{"compound": "TaWB", "space_group": "Cmcm", "method": "PBEsol", "DOS near EF (about ±0.2 eV) [states/eV per atom]": 0.304, "arithmetic mean of the Voigt and Reuss shear moduli [GPa]": 192.2, "modulus of elasticity (Hill average) [GPa]": 478.1, "Drude ħω_p (rms average over x, y and z) [eV]": 4.671, "direction-averaged ρλ [10⁻¹⁶ Ω m²]": 14.72, "Voigt-Reuss-Hill Poisson ratio ν_VRH": 0.243}
{"compound": "HfRuVSi2", "space_group": "I-4m2", "method": "HISS", "DOS near EF (about ±0.2 eV) [states/eV per atom]": 0.207, "near-EF spin polarization [%]": 24.93, "maximum local spin moment [μB]": 1.655}
{"compound": "W4NiGaC2", "space_group": "P-6m2", "system": "on the lattice of V4NiGaC2", "method": "r2SCAN+rVV10", "DOS near EF (about ±0.2 eV) [states/eV per atom]": 0.703}
{"compound": "Ba2PtCu", "space_group": "R3m", "method": "LDA", "DOS near EF (about ±0.2 eV) [states/eV per atom]": 0.908, "mean carrier speed at the Fermi energy [10⁵ m/s]": 3.077}
{"compound": "Ag2In", "space_group": "Cmcm", "method": "HISS", "DOS near EF (about ±0.2 eV) [states/eV per atom]": 0.235}
{"compound": "BaAuGe3", "space_group": "I4mm", "method": "PBEsol", "DOS near EF (about ±0.2 eV) [states/eV per atom]": 0.242}
{"compound": "Mo3Ru5", "space_group": "P-6m2", "method": "PBEsol", "DOS near EF (about ±0.2 eV) [states/eV per atom]": 0.904, "arithmetic mean of the Voigt and Reuss shear moduli [GPa]": 144.5, "modulus of elasticity (Hill average) [GPa]": 375.6, "single-crystal elastic constant C11 [GPa]": 497.2, "single-crystal elastic constant C12 [GPa]": 237.9, "single-crystal elastic constant C13 [GPa]": 188.9}
{"compound": "Er3InO", "space_group": "Pm-3m", "system": "with the lattice vectors of Sc3InO", "method": "PBEsol", "DOS near EF (about ±0.2 eV) [states/eV per atom]": 2.551, "near-EF spin polarization [%]": -88.91, "maximum local spin moment [μB]": 2.464}
{"compound": "Mn2IrIn", "space_group": "F-43m", "method": "mBEEF", "remark": "not the ground state", "DOS near EF (about ±0.2 eV) [states/eV per atom]": 0.323, "mean carrier speed at the Fermi energy [10⁵ m/s]": 5.726, "near-EF spin polarization [%]": 30.27, "maximum local spin moment [μB]": 4.027}
{"compound": "La2YO3", "space_group": "P-3m1", "system": "ε_biax = +2.4% in the (0001) plane, all other strains zero", "method": "PBEsol", "DOS near EF (about ±0.2 eV) [states/eV per atom]": 0.459, "E_strain [meV atom⁻¹]": 16.57, "mean in-plane stress (negative in compression) [GPa]": 6.812}
{"compound": "Ge3Si2C", "space_group": "P3m1", "system": "+0.5% biaxial strain in the (10-10) plane", "method": "HSE06", "DOS near EF (about ±0.2 eV) [states/eV per atom]": 0.041, "E_strain [meV atom⁻¹]": 0.620, "mean in-plane stress (negative in compression) [GPa]": 1.101}
{"compound": "ordered PdIn0.5Ga0.5", "space_group": "Fm-3m", "method": "HSE06", "DOS near EF (about ±0.2 eV) [states/eV per atom]": 0.316, "mean carrier speed at the Fermi energy [10⁵ m/s]": 11.00}
{"compound": "Pt3Rh", "space_group": "Pm-3m", "method": "HSE06", "DOS near EF (about ±0.2 eV) [states/eV per atom]": 1.365, "mean carrier speed at the Fermi energy [10⁵ m/s]": 3.867}
{"compound": "LaZnPN", "space_group": "R3m", "method": "r2SCAN", "DOS near EF (about ±0.2 eV) [states/eV per atom]": 0.966, "mean carrier speed at the Fermi energy [10⁵ m/s]": 2.339, "Drude ħω_p (rms average over x, y and z) [eV]": 3.299, "ωp (basal plane) [eV]": 3.460, "Drude plasma energy ħω_p along the c axis [eV]": 2.952, "direction-averaged ρλ [10⁻¹⁶ Ω m²]": 14.08}
{"compound": "BaNiSn3", "space_group": "I4mm", "system": "-1% biaxial strain in the (001) plane", "method": "vdW-DF-cx", "DOS near EF (about ±0.2 eV) [states/eV per atom]": 0.347, "E_strain [meV atom⁻¹]": 1.898, "mean in-plane stress (negative in compression) [GPa]": -1.278}
{"compound": "Ru3Rh", "space_group": "Pmm2", "method": "BLYP", "DOS near EF (about ±0.2 eV) [states/eV per atom]": 1.034, "mean carrier speed at the Fermi energy [10⁵ m/s]": 4.547}
{"compound": "ordered Al0.5In0.5P0.25As0.75", "space_group": "C2/m", "system": "biaxial ε∥ = +2.4%, (001) plane", "method": "PBEsol", "DOS near EF (about ±0.2 eV) [states/eV per atom]": 0.409, "E_strain [meV atom⁻¹]": 9.598, "mean in-plane stress (negative in compression) [GPa]": 3.191}
{"compound": "PbGe3Si", "space_group": "Imm2", "system": "-1.5% strain applied along the [010] axis", "method": "PBEsol", "DOS near EF (about ±0.2 eV) [states/eV per atom]": 0.117, "E_strain [meV atom⁻¹]": 1.328, "axial stress under uniaxial loading (tensile positive) [GPa]": -1.017}
{"compound": "Nb4InC2S", "space_group": "P-6m2", "method": "HSE06", "DOS near EF (about ±0.2 eV) [states/eV per atom]": 0.299}
{"compound": "WPt2Al", "space_group": "P4/mmm", "system": "with the lattice vectors of WRh2Al", "method": "r2SCAN", "DOS near EF (about ±0.2 eV) [states/eV per atom]": 0.664, "mean carrier speed at the Fermi energy [10⁵ m/s]": 4.168}
{"compound": "ZrVC", "space_group": "Cmmm", "method": "AM05", "DOS near EF (about ±0.2 eV) [states/eV per atom]": 0.675}
{"compound": "CaScCu2Pb2", "space_group": "P-3m1", "system": "biaxial ε∥ = +0.5%, (0001) plane", "method": "vdW-DF3-opt2", "DOS near EF (about ±0.2 eV) [states/eV per atom]": 0.491, "mean in-plane stress (negative in compression) [GPa]": 0.430}
{"compound": "Mg2NiPd", "space_group": "Fm-3m", "system": "with the lattice vectors of Mg2NiCu", "method": "vdW-DF-C09", "DOS near EF (about ±0.2 eV) [states/eV per atom]": 0.503, "mean carrier speed at the Fermi energy [10⁵ m/s]": 5.914, "maximum local spin moment [μB]": 0.000}
{"compound": "Hf5In", "space_group": "P-62m", "method": "r2SCAN", "DOS near EF (about ±0.2 eV) [states/eV per atom]": 0.612, "Drude ħω_p (rms average over x, y and z) [eV]": 2.973, "ωp (basal plane) [eV]": 2.899, "Drude plasma energy ħω_p along the c axis [eV]": 3.118, "direction-averaged ρλ [10⁻¹⁶ Ω m²]": 20.61, "bulk resistivity × MFP, basal plane [10⁻¹⁶ Ω m²]": 21.87}
{"compound": "Cu2VTeS3", "space_group": "Cm", "system": "biaxial ε∥ = -0.75%, (001) plane", "method": "rVV10", "DOS near EF (about ±0.2 eV) [states/eV per atom]": 0.602, "E_strain [meV atom⁻¹]": 0.641, "mean in-plane stress (negative in compression) [GPa]": -0.609}
{"compound": "NaPrSe2", "space_group": "R-3m", "method": "PBEsol", "DOS near EF (about ±0.2 eV) [states/eV per atom]": 1.736, "mean carrier speed at the Fermi energy [10⁵ m/s]": 0.499, "near-EF spin polarization [%]": 100, "maximum local spin moment [μB]": 1.929}
{"compound": "ordered Y2P0.5As0.5Bi", "space_group": "P2/m", "method": "PBEsol", "DOS near EF (about ±0.2 eV) [states/eV per atom]": 0.207, "arithmetic mean of the Voigt and Reuss shear moduli [GPa]": 40.68, "modulus of elasticity (Hill average) [GPa]": 102.8, "Voigt-Reuss-Hill Poisson ratio ν_VRH": 0.264, "vL (polycrystal) [km s⁻¹]": 4.273, "speed of sound (shear waves, polycrystal) [km s⁻¹]": 2.421}
{"compound": "BaAuZn2Ga", "space_group": "Imm2", "method": "r2SCAN", "DOS near EF (about ±0.2 eV) [states/eV per atom]": 0.462, "Drude ħω_p (rms average over x, y and z) [eV]": 4.488, "direction-averaged ρλ [10⁻¹⁶ Ω m²]": 17.16}
{"compound": "HfAu4Zn", "space_group": "Cmmm", "method": "rMS-RPBEl", "DOS near EF (about ±0.2 eV) [states/eV per atom]": 0.360}
{"compound": "Co3InN", "space_group": "Pm-3m", "method": "LDA", "DOS near EF (about ±0.2 eV) [states/eV per atom]": 0.792, "near-EF spin polarization [%]": -29.85, "maximum local spin moment [μB]": 0.778}
{"compound": "Cd2Ge", "space_group": "Fm-3m", "method": "r2SCAN+D3(BJ)", "DOS near EF (about ±0.2 eV) [states/eV per atom]": 0.207, "mean carrier speed at the Fermi energy [10⁵ m/s]": 9.529}
{"compound": "Ti4ZnInN2", "space_group": "P-6m2", "method": "HSE06", "DOS near EF (about ±0.2 eV) [states/eV per atom]": 0.320, "arithmetic mean of the Voigt and Reuss shear moduli [GPa]": 108.3, "modulus of elasticity (Hill average) [GPa]": 263.4, "single-crystal elastic constant C11 [GPa]": 305.6, "single-crystal elastic constant C12 [GPa]": 82.03, "single-crystal elastic constant C13 [GPa]": 85.45}